At the r²SCAN level, the Σ67 (337)[1-10] symmetric tilt grain boundary in fcc Ag (remark: a lower structure may exist; may depend on the cell's size) shows a closest Ag-Ag approach of 2.72 angstrom.